Computed values

According to r2SCAN on HSE06 geometries, Co on Sn's site in rutile SnO2 in P42/mnm (charge 0, spin 1/2, about D2h symmetry, nucleus: Sn with 6 O at 2.05 to 2.08 Å, 3.15 Å from the atom with the most spin, mean of 2 alike) (remark: the isotropic part lacks core polarization) has a ¹¹⁹Sn isotropic hyperfine parameter of 56.2 MHz and an A_dip(¹¹⁹Sn) (A∥ = A_iso + 2A_dip) of -0.74 MHz.